{"compound": "aqueous cleavage of the Si-O bond of SiF-O at a corner of the cube Si8O12, whose other corners bear H (a cluster model of SiO2) by HF2⁻", "system": "3 extra explicit H2O, [etchant] = 1 M, associative pathway", "method": "LC-ωPBE-D3(BJ)/SMD//B3LYP-D4", "remark": "this method missed its lab check", "TS4 Gibbs energy ΔG referenced to the separate reactants at 25 °C (Si–O bond rupture) [kJ/mol]": 35.7, "ΔG of the product complex vs. separated reactants (25 °C) [kJ/mol]": 8.4}
{"compound": "aqueous-phase Si–N bond cleavage by H2O in the silicon nitride model cluster SiF3-NHSi(OH)3", "system": "3 additional explicit water molecules, pure water, associative mechanism", "method": "LC-ωPBE-D3(BJ)/SMD//B3LYP-D4", "remark": "this method missed its lab check; no saddle was found, so a constrained structure stands in for it", "TS4 Gibbs energy ΔG referenced to the separate reactants at 25 °C (Si–N bond rupture) [kJ/mol]": -8.6}
{"compound": "the aqueous cleavage of the Si-N bond of Si(NHSiH3)2F-NHSiH3 (a cluster model of silicon nitride) by water (helped by acetic acid)", "system": "3 further explicit waters, etchant at 1 mol/L, associative path", "method": "LC-ωPBE-D3(BJ)/SMD//B3LYP-D4", "remark": "this method missed its lab check", "TS4 Gibbs energy ΔG referenced to the separate reactants at 25 °C (Si–N bond rupture) [kJ/mol]": 19.8, "ΔG of the product complex vs. separated reactants (25 °C) [kJ/mol]": -7.9}
{"compound": "silicon nitride wet-etch step in which water, aided by H3PO4, cleaves the Si–N bond of Si(NH2)2-NH in the ring cluster model Si(NH2)2NH(SiH2NH)3 in aqueous solution", "system": "3 extra explicit H2O, [etchant] = 1 M, associative pathway", "method": "PBE0-D3(BJ)/SMD//B3LYP-D4", "remark": "this method missed its lab check; in ωB97M-V/SMD it lies below a neighboring minimum, so is no barrier from that side", "ΔG(isolated reactants → H-transfer TS4) at 25 °C [kJ/mol]": -31.5}
{"compound": "the aqueous cleavage of the Si-O bond of SiF3-OSn(OH)3 (a cluster model of a silicate of Sn) by HF2⁻", "system": "3 further explicit waters, etchant at 1 mol/L, associative path", "method": "LC-ωPBE-D3(BJ)/SMD//B3LYP-D4", "remark": "this method missed its lab check; in ωB97M-V/SMD it lies below a neighboring minimum, so is no barrier from that side; includes the metal's uptake of water; the metal may hold too few waters; forms with a further bridge, which can be much lower, were left out", "G(TS4) − G(separated reactants) at 25 °C (TS4 involving 2 H transfers) [kJ/mol]": -65.4}
{"compound": "H3PO4-mediated Si–N bond breaking with H3O⁺ participation in the Si(NH2)2(OH)-NH2 cluster model of SiN_x in aqueous media", "system": "explicit solvation by 3 extra waters, 1 molar etchant in preassociated form, associative channel", "method": "LC-ωPBE-D3(BJ)/SMD//B3LYP-D4", "remark": "this method missed its lab check; in ωB97M-V/SMD it lies below a neighboring minimum, so is no barrier from that side", "ΔG(isolated reactants → H-transfer TS4) at 25 °C [kJ/mol]": -140.0}
{"compound": "Al–O bond cleavage in Al(OH)2(H2O)-OAl(OH)2(H2O) (Al2O3 cluster model) by HO2⁻ in aqueous solution with the anion's O–O bond left intact", "system": "3 additional explicit H₂O, etchant at 1 mol L⁻¹, path starting with binding of the new group at the metal center", "method": "PBE0-D3(BJ)/SMD//B3LYP-D4", "remark": "this method missed its lab check; includes the metal's uptake of water; the metal may hold too few waters; forms with a further bridge, which can be much lower, were left out", "TS4 Gibbs energy ΔG referenced to the separate reactants at 25 °C (Al–O bond rupture) [kJ/mol]": -18.3, "ΔG of the product complex vs. separated reactants (25 °C) [kJ/mol]": -43.6}
{"compound": "aqueous reaction GeF3-OSi(OH)3 + F⁻ (Ge–O cleavage, Ge silicate cluster model)", "system": "3 extra explicit H2O, [etchant] = 1 M, associative pathway", "method": "r2SCAN-D4/SMD//B3LYP-D4", "remark": "this method missed its lab check", "TS4 Gibbs energy ΔG referenced to the separate reactants at 25 °C (Ge–O bond rupture) [kJ/mol]": -63.6, "ΔG of the product complex vs. separated reactants (25 °C) [kJ/mol]": -93.6}
{"compound": "hydrolytic Si–O cleavage facilitated by aqueous H2PO4⁻ in a Si(OSiH3)3-OH cluster representing SiO2", "system": "3 extra explicit H2O, [etchant] = 1 M, associative pathway", "method": "LC-ωPBE-D3(BJ)/SMD//B3LYP-D4", "remark": "this method missed its lab check", "TS4 Gibbs energy ΔG referenced to the separate reactants at 25 °C (Si–O bond rupture) [kJ/mol]": 58.8, "ΔG of the product complex vs. separated reactants (25 °C) [kJ/mol]": 20.0}
{"compound": "the aqueous cleavage of the Si-N bond of SiF3-NHSiH3 (a cluster model of silicon nitride) by H3PO4", "system": "4 further explicit waters, etchant at 1 mol/L, associative path", "method": "LC-ωPBE-D3(BJ)/SMD//B3LYP-D4", "remark": "this method missed its lab check; in ωB97M-V/SMD it lies below a neighboring minimum, so is no barrier from that side", "ΔG(isolated reactants → H-transfer TS4) at 25 °C [kJ/mol]": -42.0}
{"compound": "aqueous-phase oxidation of SiF3-SiH3 (a model cluster for silicon) by HO2⁻ at the Si-Si bond", "system": "3 additional explicit water molecules, 1 M etchant, stepwise oxidation", "method": "PBE0-D3(BJ)/SMD//B3LYP-D4", "remark": "this method missed its lab check", "Gibbs energy of the fourth transition state relative to the separated reactants (Si-O forms, Si-Si breaks, O-O breaks and H transfer, 25 °C) [kJ/mol]": -23.9}
{"compound": "the aqueous cleavage of the Si-N bond of Si(NH2)2F-N(SiH3)2 (a cluster model of silicon nitride) by H2PO4⁻", "system": "3 further explicit waters, etchant at 1 mol/L, associative path", "method": "PBE0-D3(BJ)/SMD//B3LYP-D4", "remark": "this method missed its lab check; in ωB97M-V/SMD it lies below a neighboring minimum, so is no barrier from that side", "ΔG(isolated reactants → H-transfer TS4) at 25 °C [kJ/mol]": -27.3}